{"compound": "amorphous In-Ga-Zn oxide (In:Ga:Zn = 2:1:2)", "system": "O atom (bonded to 1 Ga and 2 Zn; to 1 In, 1 Ga and 2 Zn without the defect; 3.37 Å from the defect) at an O vacancy (charge 0; the missing O was bonded to 3 In and 1 Zn; nearest metals In at 1.7 Å, Zn at 1.8 Å, In at 2.1 Å, In at 2.6 Å and Zn at 3.5 Å)", "method": "LAK on r2SCAN geometries", "remark": "such values missed their lab check; a learned potential made the glass", "nuclear quadrupole coupling constant C_Q of ¹⁷O [MHz]": 2.40}